Simulation summary

TiNbV (P4/nmm) by PET-OMat-S (machine-learned potential) (remark: without LO-TO splitting) => top zone-centre optical mode 256 cm⁻¹
tetragonal Na4NpO5 (I4/m, no. 87) by HSE06 => magnetic moment per atom 0.10 μB/atom
Au5AgSi (P4/mmm), neutral Si vacancy, 28-atom cell, from the pure elements by TM (remark: doubtful: it includes the strain energy of another functional's geometry) => energy of formation 1.13 eV
hexagonal Zr4GaPN2 (P-6m2, no. 187), neutral Ga-on-N antisite defect, supercell size: 32 atoms by PBEsol => N(E) within ~0.4 eV of EF 0.294 states/eV per atom
tetragonal V2PtSi2 (P4/mbm, no. 127), (100) face, 9.3 Å slab by vdW-DF3-opt2 => work function 4.40 eV
rhombohedral MgAlInSnO6 (R3, no. 146) by MACE-MPA-0 (machine-learned potential) => Voigt–Reuss–Hill shear modulus 81.35 GPa, aggregate Young's modulus Y (VRH) 210.2 GPa, elastic stiffness constant C11 309.3 GPa, elastic stiffness constant C12 132.3 GPa, elastic stiffness constant C13 96.88 GPa, elastic stiffness constant C33 259.0 GPa
VPtSe3Te, I substituting for Se (site 3 of 3) in a sheet, 5.56% I by r2SCAN => distance between the outermost atomic planes 3.353 Å, mean dopant–neighbour distance over the 3 closest atoms 2.889 Å, relative variation of the area per atom 0.614 %
LiOH (P4/nmm), neutral O interstitial, 48-atom cell, from the pure elements by rVV10 => energy of formation 0.96 eV